{"compound": "FeRh5Ga2", "space_group": "I4/mmm", "method": "r2SCAN", "density of states at the Fermi energy [per eV per atom]": 0.65}
{"compound": "Sn4Ga3", "space_group": "C2/m, no. 12", "method": "r2SCAN", "density of states at the Fermi energy [per eV per atom]": 0.45}
{"compound": "Pt2W3N", "space_group": "P4132, no. 213", "method": "r2SCAN", "density of states at the Fermi energy [per eV per atom]": 0.22}
{"compound": "Au3CsSi", "space_group": "C2/m, no. 12", "method": "r2SCAN", "density of states at the Fermi energy [per eV per atom]": 0.22}
{"compound": "Zn2AgRhBa4", "space_group": "P-6m2, no. 187", "method": "r²SCAN+rVV10", "density of states at the Fermi energy [per eV per atom]": 0.68}
{"compound": "V9ZrHf2", "space_group": "R-3m, no. 166", "method": "r2SCAN", "density of states at the Fermi energy [per eV per atom]": 1.13}
{"compound": "GaAuSc", "space_group": "P-6m2, no. 187", "method": "r2SCAN", "density of states at the Fermi energy [per eV per atom]": 0.30}
{"compound": "MoCuAl2", "space_group": "Cmmm", "method": "r2SCAN", "density of states at the Fermi energy [per eV per atom]": 0.36}
{"compound": "Zn3NbHf2", "space_group": "P4/mmm, no. 123", "method": "r2SCAN", "density of states at the Fermi energy [per eV per atom]": 0.30}
{"compound": "HfY5P6", "space_group": "C2/m, no. 12", "method": "r2SCAN", "density of states at the Fermi energy [per eV per atom]": 0.16}
{"compound": "CuTa2Te4", "space_group": "Pm", "method": "r2SCAN", "density of states at the Fermi energy [per eV per atom]": 0.42}
{"compound": "Zr5Sn3B", "space_group": "P63/mcm", "method": "r2SCAN", "density of states at the Fermi energy [per eV per atom]": 0.54}